DFT results

At the HSE level, the C(i)–S(C) complex in cubic diamond (C) (charge +1, spin 1/2, about C1 symmetry, nucleus: C with 4 C at 1.50 to 1.56 Å, 2.19 Å from the atom with the most spin) shows a smallest-magnitude principal value of the ¹³C hyperfine tensor of 41.6 MHz, a middle principal component of the carbon-13 HFC tensor (ordered by magnitude) of 42.2 MHz, a principal ¹³C hyperfine coupling constant of largest magnitude of 53.6 MHz and a core-polarization contribution to the ¹³C isotropic hyperfine coupling constant of -2.55 MHz.

According to HSE, the Au(i) defect in 4H-CSi (4H polytype, charge 0, spin 1/2, about C1 symmetry, nucleus: C with 4 Si at 1.88 to 1.91 Å, 2.78 Å from the atom with the most spin) (remark: this charge is never the stable one) has a smallest-magnitude principal value of the ¹³C hyperfine tensor of 15.3 MHz, a middle principal component of the carbon-13 HFC tensor (ordered by magnitude) of 15.6 MHz, a principal ¹³C hyperfine coupling constant of largest magnitude of 24.3 MHz and a core-polarization contribution to the ¹³C isotropic hyperfine coupling constant of -2.18 MHz.